First-principles data

melt-quenched amorphous InGaZnO4 (quench rate 270 K/ps), Ga atom (with a share of the trapped electrons; neighbours O at 1.92, 1.93, 1.93 and 1.98 Å; nearest metal Ga at 2.78 Å; 1.87 Å from the defect) at an O vacancy (charge 0; the missing O was bonded to 1 In, 1 Ga and 2 Zn; nearest metals Zn at 1.8 Å, Ga at 1.9 Å, In at 2.0 Å, Zn at 2.5 Å and Zn at 3.7 Å) / r2SCAN (remark: not checked against measurements; a learned potential made the glass; with the core hole its sign may differ) / initial-state Ga 1s binding-energy shift (relative to its element's mean in the defect-free film) 0.29 eV / initial-state Ga 1s binding-energy shift (relative to the same atom without the defect) 0.41 eV